First-principles data

When Mg3Ni2Y2 (C2/m, #12) is calculated with r2SCAN, the 4d-projected local density of states at the Fermi level per eV per yttrium atom is 0.94 and the 3d-projected local density of states at the Fermi level per eV per nickel atom is 0.42.
We ran r2SCAN+U on B2CrO6Zn (R-3, #148) and found that its Vzz(Zn) is -2.02 ×10²¹ V/m², its quadrupole asymmetry parameter for zinc is 0.00, its magnitude of the Zn quadrupole coupling constant is 5.97 MHz, its max. NQR freq. (Zn) is 1.79 MHz, its Vzz(Cr) is 8.16 ×10²¹ V/m² and its quadrupole asymmetry parameter for chromium is 0.00.
We ran HSE06 on Na2US3 (C2/m) and found that its calculated electronic band gap is 2.4 eV.
We ran r2SCAN on YTaO4 (P21/c) and found that its cohesive energy per atom with spin-orbit coupling (SOC) is 7.30 eV/atom.
When CrNi9In2 (P4/mmm) is calculated with r2SCAN, the abs. cross section per particle volume (small sphere in water, 400–700 nm) is 16 μm²/μm³ and the abs. cross section per particle volume (small sphere in water, 700–1350 nm) is 2.8 μm²/μm³.
When F2Fe2O (C2/c, #15) is calculated with r2SCAN+U shifted to the HSE06 gap, the n(589 nm) at 25° from the a axis is 1.78, the refractive index (589 nm, 26° from c) is 1.79 and the refractive index at 589 nm for light polarized along b is 1.81.
When La4N5Ta (I4, #79) is calculated with r2SCAN, the bare plasma frequency ωpl is 3.33 eV, the root mean square (RMS) electron velocity on the Fermi surface is 4.78 ×10⁵ m/s, the ρ0 × λ is 21.6 ×10⁻¹⁶ Ω m², the smallest principal plasma frequency is 2.98 eV, the Drude plasma energy (maximum over directions) is 3.92 eV and the resistivity scaling figure of merit ρλ for the best axis is 16.1 ×10⁻¹⁶ Ω m².
We ran r2SCAN on B6O12SZn4 (I-43m, #217) and found that its pressure coefficient of the band gap dE_g/dP is 37.5 meV/GPa, its calculated bandgap volume deformation potential αV is -7.19 eV, its calculated slope of the minimum direct gap vs. ln(V/V0) is -7.19 eV and its bulk modulus B is 192 GPa.
We ran r2SCAN on RhPd3Ge4 (Pm) and found that its abs. cross section per particle volume (small sphere in water, 400–700 nm) is 13 μm²/μm³ and its abs. cross section per particle volume (small sphere in water, 700–1350 nm) is 5.5 μm²/μm³.
We ran r2SCAN+rVV10 on PtSSe (C2/m, #12) and found that its hole DOS mass mdh is 4.6 m_e, its valence band effective density of states Nv at 300 K is 2.4e+20 cm⁻³ and its VB1–VB2 splitting is 0.31 eV.
When In2O9Pb2Si2 (Pna21, #33) is calculated with r2SCAN, the calculated electronic band gap is 3.8 eV.
When BSe2Y3 (Fddd, #70) is calculated with r2SCAN, the maximum ρλ over the transport axes is 193 ×10⁻¹⁶ Ω m².
We ran r2SCAN+rVV10 on HgLa5Te4 (I4/m, #87) and found that its unscreened free-carrier plasma energy ħω_p is 2.11 eV, its lowest principal unscreened plasma frequency is 2.02 eV, its lowest plasmon energy is 10.76 eV, its localized surface plasmon resonance quality factor −ε1/ε2 at 633 nm is 0.20, its fraction of incident sunlight absorbed by an opaque specimen is 56 % and its daylight transmittance of a 10 nm film is 65 %.
We ran r2SCAN on CuHf4Rh3 (I4/mmm, #139) and found that its width of the hyperbolic region is 0.00 eV and its average interband dielectric loss factor ε″ over the 800–2500 nm band is 45.
We ran r2SCAN+U on CsMnO2 (C2/c, #15) and found that its total magnetic moment per atom is 0.0 μ_B/atom.
When B3C2Nb4 (Cmcm, #63) is calculated with r2SCAN, the bulk modulus B is 295 GPa.